Simulation summary

trigonal PbSi7C4Ge4 (P3m1)
functional: PBEsol
density: 4.972 g/cm³
mean distance to the nearest neighbour: 2.101 Å
lattice constant a: 3.262 Å
mean distance from the Pb site to its 10 nearest neighbours: 3.231 Å

rhombohedral Fe2PBr (R-3m), at 9 GPa
functional: PBEsol
lattice constant a: 3.353 Å
lattice constant c: 16.64 Å
density: 6.842 g/cm³
mean distance to the nearest neighbour: 2.277 Å
shortest distance from Br to its first shell of neighbours: 2.683 Å
longest distance from Br to its first shell of neighbours: 2.683 Å

tetragonal Zn2STe (P-4m2), -3% biaxial strain in the (001) plane, other dimensions held
functional: GLLB-SC
calculated band gap: 1.78 eV
lab value: unstrained ZnS0.5Te0.5 (alloy): band gap = 2.36 eV

MgFeO2 (P4/mmm)
functional: PBEsol
density of states within about 0.2 eV of the Fermi level: 0.436 states/eV per atom
mean Fermi velocity: 3.998 10⁵ m/s
spin polarisation near the Fermi level: -57.96 %
largest spin moment on one atom: 2.271 μB

tetragonal Rb2CaH4 (rubidium calcium hydride) (I4/mmm)
functional: HSE06@PBE
calculated band gap: 4.46 eV

Ge3Si (R3m)
functional: PBE
remark: without LO-TO splitting
highest zone-center phonon frequency: 383 cm⁻¹

rhombohedral cadmium metastannate (CdSnO3) (R32)
functional: RPBE
remark: doubtful
hole mass (harmonic mean over directions): 1.739 m_e

SbAlP2 (Cm)
functional: PBEsol
volume: 24.0 Å³ per atom

RuIrSi4 (P4/mmm), -1% biaxial strain in the (110) plane
functional: PBE
volume: 15.4 Å³ per atom

tetragonal WNbGe2Si2 (P4mm)
functional: SCAN
density of states within about 0.2 eV of the Fermi level: 0.245 states/eV per atom

antimony oxysulfide (Sb2OS2), 2D sheet
functional: HSE06
electron affinity: 3.18 eV

tetragonal CrMoC2 (chromium molybdenum carbide) (P4/mmm)
functional: LDA
density of states within about 0.2 eV of the Fermi level: 0.749 states/eV per atom
mean Fermi velocity: 3.036 10⁵ m/s
spin polarisation near the Fermi level: 32.26 %
largest spin moment on one atom: 1.409 μB